[r2SCAN] Cu3Au6Zn2 in P-1: N_3d(E_F) of Cu in states/(eV·Cu atom) = 0.098, N_5d(E_F) of Au in states/(eV·Au atom) = 0.074, N_3d(E_F) of Zn in states/(eV·Zn atom) = 0.006
[r²SCAN+U] Fe3Sb(PO4)4 in Pm: N_3d(E_F) of Fe in states/(eV·Fe atom) = 0.19, N_5s(E_F) of Sb in states/(eV·Sb atom) = 0.83, N_5p(E_F) of Sb in states/(eV·Sb atom) = 0.017, N_3p(E_F) of P in states/(eV·P atom) = 0.013, N_2p(E_F) of O in states/(eV·O atom) = 0.062